Relaxed structures from a DFT study of the O vacancy at the threading mixed (a+c) dislocation in ZnO (P63mc)

They can include metastable forms and reference structures, such as a clean host or a free molecule. Learned potentials proposed many of the starting structures, and made any amorphous part.

The defect in the dipole's cell (O335Zn336), relaxed in r2SCAN:
671
Lattice="19.4025 -19.5811 2.2742 19.1206 19.5811 -3.3933 0 0 10.4225" pbc="T T T"
O 21.894 9.298 -1.958
O 17.085 12.124 -2.016
O 23.549 12.123 -1.988
O 15.583 15.021 -1.97
O 20.337 12.11 -1.93
Zn 28.365 7.472 -1.759
O 18.879 14.926 -1.83
O 22.125 14.929 -1.821
Zn 13.815 10.299 -1.662
Zn 26.731 10.242 -1.608
O 17.631 17.73 -1.615
O 20.857 17.718 -1.612
Zn 15.413 7.363 -1.513
Zn 15.45 13.104 -1.475
Zn 26.906 4.72 -1.356
Zn 25.164 7.474 -1.419
Zn 17.016 10.229 -1.428
Zn 23.515 10.256 -1.386
Zn 25.179 13.055 -1.403
Zn 18.694 7.427 -1.309
Zn 21.955 7.454 -1.277
Zn 20.276 10.233 -1.329
Zn 18.704 13.026 -1.306
Zn 21.954 13.041 -1.285
Zn 17.235 15.829 -1.189
Zn 20.522 4.666 -1.1
Zn 23.751 4.673 -1.139
Zn 20.505 15.826 -1.134
Zn 35.772 0.909 -0.984
Zn 32.638 1.027 -0.966
Zn 28.94 2.062 -1.03
Zn 25.774 1.905 -0.896
Zn 19.253 18.618 -0.902
Zn 19.362 1.903 -0.818
Zn 22.568 1.898 -0.826
O 32.901 4.751 -0.669
Zn 30.632 -0.517 -0.64
Zn 21.33 -0.892 -0.482
Zn 24.531 -0.893 -0.508
Zn 27.7 -0.852 -0.514
O 8.454 1.941 -0.518
O 11.654 1.887 -0.532
Zn 34.582 3.727 -0.437
O 7.222 4.707 -0.289
Zn 26.575 -3.674 -0.158
Zn 13.01 0.559 -0.217
O 31.681 -4.405 -0.13
O 10.554 4.628 -0.126
O 9.031 7.481 -0.084
Zn 29.867 -3.56 0.047
Zn 3.65 0.912 0.025
Zn 6.848 0.928 0.009
Zn 10.029 0.875 -0.002
O 29.895 4.747 0.037
O 10.694 10.327 0.058
Zn 28.38 -6.432 0.155
Zn 17.026 -3.748 0.153
Zn 5.588 3.732 0.242
O 12.308 7.393 0.169
O 28.273 7.517 0.207
Zn 8.837 3.714 0.305
O 13.866 10.317 0.335
Zn 31.593 3.937 0.429
O 13.959 4.41 0.354
Zn 7.366 6.542 0.434
O 26.664 10.287 0.361
Zn 31.615 -6.322 0.469
Zn 12.128 3.574 0.515
O 15.473 7.371 0.487
O 25.125 7.479 0.549
O 15.496 13.133 0.519
O 12.336 -4.742 0.64
O 33.764 -1.673 0.591
O 26.865 4.698 0.611
Zn 10.598 6.472 0.603
Zn 29.946 6.609 0.626
O 17.051 10.246 0.562
O 23.483 10.28 0.588
O 25.121 13.11 0.571
Zn 15.575 -6.589 0.689
O 18.72 7.413 0.678
O 21.953 7.445 0.7
O 20.278 10.246 0.651
O 18.714 13.06 0.678
O 21.929 13.081 0.693
O 10.737 -7.506 0.806
Zn 33.32 -3.602 0.814
O 17.253 4.554 0.78
O 23.754 4.64 0.837
Zn 12.232 9.288 0.795
Zn 28.333 9.37 0.821
O 17.255 15.888 0.802
O 28.996 1.956 0.942
O 20.539 4.623 0.886
Zn 13.827 6.332 0.938
O 20.487 15.882 0.851
Zn 14.04 -3.946 1.047
O 35.761 1.002 1
O 32.577 1.341 0.989
Zn 13.796 12.211 0.96
O 25.811 1.846 1.088
Zn 26.779 6.588 1.093
Zn 15.397 9.276 1.072
Zn 25.122 9.347 1.134
O 19.229 18.686 1.078
O 7.587 -7.478 1.19
Zn 12.416 -6.605 1.224
O 9.292 -4.697 1.213
O 16.171 1.721 1.187
O 19.383 1.83 1.17
O 22.596 1.843 1.159
Zn 28.501 3.827 1.164
Zn 17.054 12.121 1.205
Zn 23.559 12.129 1.249
Zn 15.539 14.973 1.237
O 30.606 -0.551 1.279
Zn 17.076 6.478 1.256
Zn 23.582 6.535 1.328
Zn 18.649 9.307 1.251
Zn 21.905 9.326 1.275
Zn 20.326 12.108 1.299
Zn 10.815 -9.358 1.407
Zn 35.456 -0.926 1.365
Zn 15.585 3.628 1.359
Zn 20.345 6.526 1.378
Zn 18.861 14.893 1.393
Zn 22.111 14.907 1.411
O 6.193 -4.641 1.471
O 11.329 -1.954 1.517
O 21.349 -0.963 1.502
O 24.558 -0.958 1.473
O 27.724 -0.93 1.457
Zn 25.377 3.734 1.486
O 34.52 3.872 1.52
O 14.926 -1.373 1.56
O 18.125 -1.022 1.564
Zn 32.492 -0.634 1.635
Zn 18.904 3.727 1.558
Zn 22.167 3.734 1.585
Zn 17.624 17.671 1.601
Zn 20.839 17.677 1.617
Zn 9.246 -6.582 1.706
O 4.954 -1.836 1.748
O 8.162 -1.828 1.656
O 12.968 0.586 1.738
Zn 10.94 -3.843 1.764
O 23.354 -3.752 1.79
O 26.62 -3.746 1.833
Zn 27.477 1.003 1.793
Zn 30.723 1.528 1.837
Zn 34.229 1.954 1.809
O 20.133 -3.761 1.868
Zn 17.827 0.906 1.931
Zn 21.004 0.946 1.903
Zn 24.225 0.952 1.867
O 20.136 -14.891 2.038
O 23.356 -14.883 1.958
O 21.901 -6.548 2.039
O 25.146 -6.535 2.012
O 29.951 -3.641 2.049
O 10.048 0.95 1.97
O 3.672 0.957 2.006
O 6.877 0.98 1.988
O 21.899 -12.116 2.117
O 25.148 -12.095 2.085
O 23.568 -9.325 2.105
O 26.833 -9.297 2.145
O 28.42 -6.473 2.144
O 16.964 -3.885 2.114
Zn 7.816 -3.718 2.088
Zn 14.853 0.634 2.108
O 20.336 -9.346 2.216
O 18.689 -6.596 2.233
Zn 4.62 -3.724 2.227
Zn 22.968 -1.851 2.217
Zn 26.17 -1.84 2.218
Zn 29.389 -1.726 2.221
O 5.612 3.779 2.227
Zn 19.848 -18.701 2.338
O 16.965 -14.848 2.256
O 18.684 -12.102 2.296
Zn 19.77 -1.859 2.279
Zn 13.05 -1.459 2.339
Zn 9.823 -0.976 2.344
O 31.385 3.647 2.282
O 8.879 3.78 2.296
Zn 16.586 -1.974 2.378
Zn 6.579 -0.924 2.426
O 7.388 6.581 2.418
Zn 21.767 -15.881 2.545
O 17.108 -9.34 2.493
O 31.675 -6.316 2.473
Zn 21.767 -4.646 2.532
Zn 24.986 -4.629 2.503
Zn 3.35 -0.941 2.471
O 12.211 3.676 2.519
O 15.477 -12.09 2.635
Zn 28.279 -4.55 2.624
Zn 33.055 4.634 2.596
O 10.64 6.509 2.592
O 29.857 6.512 2.595
Zn 18.583 -15.901 2.673
Zn 23.536 -13.057 2.68
Zn 25.202 -10.233 2.736
Zn 23.536 -7.442 2.682
Zn 26.779 -7.403 2.719
O 15.484 -6.553 2.654
Zn 18.629 -4.697 2.713
Zn 11.731 1.742 2.686
Zn 2.072 1.851 2.73
Zn 5.279 1.881 2.702
Zn 8.49 1.873 2.713
Zn 20.323 -13.078 2.781
Zn 21.98 -10.267 2.778
Zn 28.441 -10.222 2.837
Zn 20.347 -7.475 2.801
O 33.399 -3.538 2.837
O 12.275 9.292 2.792
O 28.259 9.306 2.789
O 13.914 -9.317 2.913
Zn 30.031 -7.347 2.919
O 13.842 -3.674 2.898
Zn 7.239 4.677 2.936
O 13.881 6.33 2.942
Zn 17.146 -13.055 3.034
Zn 18.777 -10.264 2.971
Zn 31.601 -4.389 3.042
O 13.85 12.208 2.963
O 12.311 -12.063 3.116
Zn 17.161 -7.477 3.095
O 28.365 3.678 3.136
Zn 10.536 4.585 3.084
O 26.702 6.505 3.063
Zn 9.008 7.477 3.135
O 15.438 9.257 3.069
O 25.079 9.307 3.105
O 12.327 -6.515 3.193
Zn 15.502 -4.664 3.201
O 17.11 6.437 3.247
O 18.665 9.288 3.237
O 17.081 12.128 3.199
O 23.548 12.124 3.223
O 15.567 15.026 3.245
Zn 15.589 -10.258 3.321
O 35.45 -0.857 3.347
Zn 30.051 4.684 3.275
O 23.539 6.477 3.304
O 21.892 9.3 3.253
Zn 10.654 10.336 3.272
O 20.336 12.111 3.281
O 10.73 -9.292 3.375
O 15.649 3.549 3.367
O 20.339 6.481 3.359
Zn 12.243 7.384 3.377
O 18.877 14.926 3.382
O 22.124 14.928 3.391
Zn 13.988 -13.013 3.48
O 25.298 3.645 3.461
O 18.91 3.659 3.549
Zn 13.845 4.409 3.534
Zn 28.365 7.472 3.45
Zn 13.814 10.303 3.55
Zn 14 -7.475 3.559
O 32.433 -0.598 3.57
O 22.129 3.661 3.568
Zn 26.731 10.242 3.603
O 17.637 17.735 3.588
O 20.859 17.716 3.601
O 9.161 -6.508 3.675
O 10.802 -3.706 3.73
Zn 15.412 7.364 3.698
Zn 15.447 13.107 3.749
Zn 12.406 -10.227 3.775
O 24.151 0.864 3.85
O 27.373 0.898 3.784
O 30.633 1.341 3.807
O 34.231 2.082 3.784
Zn 25.161 7.477 3.793
Zn 17.015 10.231 3.786
Zn 23.514 10.258 3.826
Zn 25.179 13.055 3.808
Zn 12.505 -4.681 3.888
Zn 33.828 -1.863 3.899
O 17.786 0.833 3.909
O 20.956 0.867 3.884
Zn 26.899 4.727 3.858
Zn 18.692 7.428 3.903
Zn 21.953 7.456 3.935
Zn 20.275 10.234 3.883
Zn 18.703 13.027 3.907
Zn 21.953 13.041 3.927
Zn 17.214 4.609 3.988
Zn 17.231 15.835 4.013
Zn 10.835 -7.458 4.051
O 7.729 -3.638 4.061
O 14.775 0.58 4.069
Zn 20.52 4.667 4.111
Zn 23.745 4.676 4.073
Zn 20.503 15.826 4.079
O 4.568 -3.662 4.205
O 22.924 -1.921 4.197
O 26.137 -1.915 4.198
O 29.336 -1.857 4.208
Zn 35.752 0.888 4.225
Zn 28.895 2.082 4.201
O 19.858 -18.641 4.32
O 19.719 -1.933 4.258
O 12.964 -1.323 4.304
O 9.733 -0.883 4.331
Zn 32.57 1.267 4.29
Zn 25.762 1.907 4.313
Zn 19.256 18.617 4.314
Zn 7.629 -7.462 4.435
O 16.588 -2.101 4.355
O 6.51 -0.849 4.408
Zn 16.154 1.856 4.396
Zn 19.361 1.904 4.394
Zn 22.564 1.899 4.385
O 21.775 -15.834 4.525
Zn 9.325 -4.723 4.46
O 21.709 -4.69 4.507
O 24.959 -4.667 4.487
O 3.304 -0.876 4.453
Zn 30.7 -0.542 4.543
O 32.909 4.759 4.548
O 18.569 -15.837 4.648
O 28.289 -4.592 4.621
O 23.538 -13.021 4.658
O 25.205 -10.215 4.717
O 23.513 -7.45 4.659
O 26.792 -7.409 4.706
O 18.534 -4.757 4.68
Zn 6.19 -4.66 4.71
Zn 21.329 -0.892 4.73
Zn 24.531 -0.891 4.704
Zn 27.705 -0.838 4.702
O 2.027 1.909 4.708
O 5.238 1.938 4.681
O 8.454 1.941 4.694
O 11.654 1.888 4.679
O 20.302 -13.039 4.755
O 21.956 -10.249 4.752
O 28.472 -10.206 4.827
O 20.288 -7.487 4.77
Zn 11.25 -2.075 4.757
Zn 14.894 -1.297 4.793
Zn 18.109 -0.912 4.787
Zn 34.599 3.745 4.78
O 18.725 -10.252 4.94
O 30.085 -7.348 4.92
Zn 8.125 -1.879 4.886
O 7.223 4.708 4.923
O 17.096 -13.007 5
Zn 23.333 -3.687 5.016
Zn 26.579 -3.67 5.05
Zn 4.928 -1.873 4.978
Zn 13.01 0.558 4.994
Zn 18.284 -17.74 5.093
O 17.07 -7.514 5.062
O 31.696 -4.386 5.074
Zn 20.135 -3.681 5.1
O 10.555 4.629 5.085
O 9.032 7.482 5.128
Zn 23.396 -14.915 5.191
Zn 25.132 -6.484 5.242
O 15.345 -4.776 5.155
Zn 29.871 -3.55 5.246
Zn 3.651 0.912 5.236
Zn 6.849 0.928 5.22
Zn 10.029 0.875 5.209
O 29.872 4.758 5.24
Zn 20.201 -14.932 5.278
Zn 25.156 -12.097 5.314
O 15.506 -10.278 5.287
Zn 23.579 -9.299 5.339
Zn 21.911 -6.494 5.274
O 10.695 10.329 5.269
O 13.887 -13.059 5.445
Zn 21.938 -12.121 5.355
Zn 26.817 -9.275 5.37
Zn 28.381 -6.429 5.369
Zn 17.026 -3.748 5.364
O 12.309 7.396 5.381
O 28.267 7.522 5.417
Zn 17.071 -14.9 5.496
Zn 18.758 -12.117 5.538
Zn 20.377 -9.322 5.457
O 13.892 -7.525 5.524
Zn 18.73 -6.541 5.477
Zn 5.589 3.732 5.453
Zn 8.837 3.714 5.516
O 13.867 10.327 5.547
Zn 31.576 3.982 5.638
O 13.959 4.412 5.566
Zn 7.367 6.542 5.645
O 26.662 10.289 5.572
O 12.315 -10.278 5.742
Zn 17.179 -9.35 5.736
Zn 31.618 -6.307 5.675
Zn 12.129 3.575 5.726
O 15.473 7.375 5.698
O 15.486 13.174 5.74
O 26.866 4.695 5.826
Zn 10.599 6.474 5.814
Zn 29.939 6.619 5.837
O 25.123 7.479 5.762
O 17.047 10.26 5.775
O 23.482 10.281 5.8
O 25.119 13.111 5.782
Zn 15.572 -12.14 5.878
Zn 15.575 -6.588 5.9
O 12.336 -4.742 5.851
O 33.82 -1.699 5.879
O 18.718 7.418 5.89
O 21.951 7.446 5.912
O 20.277 10.249 5.863
O 18.712 13.065 5.89
O 21.927 13.082 5.905
O 10.736 -7.505 6.017
O 17.253 4.557 5.991
O 23.752 4.641 6.049
Zn 12.234 9.292 6.006
Zn 28.331 9.374 6.033
O 17.25 15.898 6.002
Zn 33.31 -3.601 6.109
O 20.537 4.625 6.097
Zn 13.828 6.335 6.149
O 20.482 15.883 6.063
Zn 14.001 -9.365 6.158
O 35.775 0.993 6.208
O 28.981 1.951 6.177
Zn 13.797 12.225 6.171
Zn 14.04 -3.946 6.258
O 32.602 1.33 6.255
O 25.806 1.844 6.299
Zn 26.777 6.587 6.304
Zn 15.397 9.281 6.283
Zn 25.12 9.347 6.346
O 19.208 18.684 6.294
Zn 12.416 -12.123 6.363
O 7.586 -7.478 6.402
Zn 12.416 -6.604 6.435
O 9.291 -4.697 6.425
O 16.171 1.722 6.399
O 19.382 1.831 6.381
O 22.594 1.844 6.37
Zn 28.502 3.829 6.39
Zn 17.04 12.142 6.413
Zn 15.508 15.045 6.448
O 30.698 -0.592 6.5
Zn 17.076 6.48 6.468
Zn 23.58 6.536 6.54
Zn 18.644 9.314 6.461
Zn 21.903 9.328 6.487
Zn 20.322 12.112 6.511
Zn 23.557 12.13 6.461
Zn 10.814 -9.357 6.618
Zn 35.478 -0.93 6.632
Zn 15.585 3.629 6.571
Zn 20.343 6.529 6.589
Zn 18.85 14.901 6.603
Zn 22.107 14.909 6.622
O 6.193 -4.641 6.682
O 11.33 -1.954 6.728
O 21.35 -0.963 6.714
O 24.562 -0.958 6.686
O 27.739 -0.929 6.675
Zn 25.374 3.732 6.696
O 34.527 3.869 6.737
O 14.927 -1.372 6.772
O 18.126 -1.021 6.776
Zn 18.903 3.728 6.77
Zn 22.165 3.735 6.797
Zn 17.587 17.672 6.821
Zn 20.826 17.68 6.827
Zn 9.246 -6.582 6.918
O 8.162 -1.829 6.867
O 12.969 0.586 6.95
Zn 10.94 -3.843 6.976
O 23.353 -3.751 7.001
O 26.618 -3.748 7.041
O 4.955 -1.837 6.959
Zn 32.559 -0.602 6.962
Zn 27.463 0.999 7.015
Zn 30.729 1.516 6.999
Zn 34.262 1.952 7.034
O 18.233 -17.672 7.068
O 20.133 -3.76 7.079
Zn 17.827 0.906 7.142
Zn 21.003 0.946 7.115
Zn 24.22 0.951 7.08
O 23.357 -14.883 7.169
O 25.145 -6.535 7.223
O 10.048 0.95 7.181
O 3.675 0.956 7.217
O 6.878 0.979 7.2
O 20.137 -14.892 7.25
O 21.899 -12.116 7.329
O 25.148 -12.096 7.296
O 23.568 -9.326 7.316
O 21.901 -6.547 7.25
O 16.964 -3.884 7.325
Zn 7.816 -3.718 7.3
O 29.943 -3.651 7.25
Zn 14.853 0.635 7.32
O 20.338 -9.345 7.427
O 26.833 -9.298 7.356
O 18.689 -6.595 7.444
O 28.418 -6.474 7.357
Zn 4.619 -3.725 7.438
Zn 22.97 -1.851 7.427
Zn 26.177 -1.842 7.423
Zn 29.417 -1.726 7.403
O 5.612 3.779 7.438
O 16.976 -14.837 7.462
O 18.688 -12.098 7.506
Zn 19.77 -1.858 7.49
O 31.37 3.645 7.481
O 8.88 3.78 7.507
Zn 19.849 -18.699 7.552
Zn 16.587 -1.973 7.589
Zn 13.051 -1.459 7.551
Zn 9.823 -0.976 7.555
Zn 6.579 -0.924 7.637
O 7.388 6.581 7.629
O 17.11 -9.338 7.704
O 31.673 -6.306 7.68
Zn 21.766 -4.646 7.743
Zn 24.985 -4.629 7.714
Zn 3.351 -0.941 7.684
O 12.212 3.676 7.731
Zn 21.768 -15.882 7.756
O 15.481 -12.087 7.845
Zn 28.275 -4.55 7.833
Zn 33.049 4.618 7.805
O 10.64 6.508 7.803
O 29.856 6.514 7.805
Zn 18.583 -15.905 7.879
Zn 23.537 -13.058 7.891
Zn 25.202 -10.233 7.947
Zn 23.536 -7.443 7.893
Zn 26.777 -7.404 7.93
O 15.485 -6.552 7.865
Zn 18.629 -4.696 7.924
Zn 11.731 1.741 7.897
Zn 2.078 1.851 7.943
Zn 5.282 1.881 7.913
Zn 8.491 1.873 7.925
Zn 20.324 -13.079 7.992
Zn 21.981 -10.267 7.989
Zn 28.442 -10.221 8.048
Zn 20.348 -7.474 8.012
O 12.275 9.29 8.003
O 28.259 9.306 8
O 13.915 -9.316 8.124
Zn 30.033 -7.345 8.127
O 13.842 -3.673 8.109
O 33.348 -3.463 8.118
Zn 7.239 4.677 8.147
Zn 17.151 -13.049 8.247
Zn 18.779 -10.261 8.182
O 13.882 6.329 8.153
O 13.85 12.203 8.173
O 12.31 -12.061 8.329
Zn 17.162 -7.475 8.307
Zn 31.581 -4.381 8.261
Zn 10.536 4.584 8.295
O 26.705 6.501 8.275
Zn 9.008 7.475 8.346
O 15.439 9.255 8.28
O 25.08 9.305 8.316
O 12.327 -6.514 8.404
Zn 15.502 -4.663 8.412
O 28.382 3.669 8.362
O 18.667 9.286 8.447
Zn 15.59 -10.254 8.533
Zn 30.06 4.692 8.496
O 17.111 6.436 8.458
O 23.542 6.475 8.516
Zn 10.653 10.332 8.483
O 10.729 -9.29 8.586
O 35.413 -0.842 8.61
O 15.65 3.549 8.578
O 20.341 6.48 8.57
Zn 12.243 7.383 8.588
Zn 13.992 -13.001 8.694
O 25.304 3.641 8.671
Zn 13.845 4.408 8.745
Zn 14 -7.473 8.77
O 18.911 3.659 8.761
O 22.132 3.66 8.779
O 9.16 -6.507 8.887
O 10.801 -3.706 8.941
Zn 12.406 -10.224 8.986
Zn 33.542 -1.525 9.029
O 27.393 0.895 9.005
O 30.685 1.253 8.969
O 34.209 2.055 9.005
Zn 12.505 -4.68 9.099
O 17.787 0.833 9.12
O 20.959 0.867 9.095
O 24.159 0.864 9.063
Zn 17.215 4.608 9.199
Zn 10.835 -7.457 9.263
O 7.728 -3.638 9.273
O 14.775 0.58 9.281
O 4.566 -3.661 9.416
O 22.924 -1.921 9.407
O 26.135 -1.921 9.404
O 29.349 -1.868 9.4
O 19.867 -18.644 9.533
O 19.719 -1.933 9.469
O 12.964 -1.323 9.515
O 9.732 -0.884 9.543
Zn 7.628 -7.461 9.646
O 16.588 -2.101 9.567
O 6.507 -0.849 9.619
Zn 16.154 1.855 9.608
O 21.777 -15.833 9.736
Zn 9.325 -4.722 9.671
O 21.708 -4.69 9.719
O 24.958 -4.668 9.698
O 3.297 -0.876 9.665
O 28.288 -4.591 9.834
O 18.57 -15.834 9.855
O 23.538 -13.021 9.87
O 25.205 -10.215 9.929
O 23.512 -7.451 9.87
O 26.79 -7.41 9.918
O 18.533 -4.757 9.892
Zn 6.188 -4.658 9.921
O 2.027 1.909 9.921
O 5.237 1.937 9.893
O 20.302 -13.039 9.966
O 21.955 -10.249 9.964
O 28.47 -10.207 10.038
O 20.287 -7.487 9.981
Zn 11.249 -2.075 9.968
Zn 14.894 -1.297 10.004
Zn 18.109 -0.912 9.998
O 30.082 -7.354 10.129
Zn 8.123 -1.878 10.097
O 17.096 -13.007 10.213
O 18.724 -10.252 10.151
Zn 23.332 -3.687 10.228
Zn 4.923 -1.872 10.189
Zn 18.293 -17.738 10.294
O 17.069 -7.515 10.274
Zn 20.134 -3.681 10.312
Zn 23.397 -14.915 10.402
O 15.345 -4.777 10.366
Zn 20.202 -14.932 10.488
Zn 25.157 -12.097 10.526
O 15.504 -10.281 10.499
Zn 21.91 -6.494 10.486
Zn 25.13 -6.486 10.454
Zn 21.937 -12.121 10.566
Zn 23.578 -9.299 10.55
Zn 26.816 -9.276 10.582
Zn 17.078 -14.898 10.713
O 13.886 -13.068 10.658
Zn 20.376 -9.322 10.669
O 13.892 -7.526 10.736
Zn 18.729 -6.542 10.688
Zn 18.758 -12.116 10.75
Zn 17.178 -9.352 10.947
O 12.315 -10.279 10.952
Zn 15.569 -12.144 11.091
Zn 14.002 -9.366 11.369
Zn 12.419 -12.124 11.573
O 18.24 -17.662 12.271
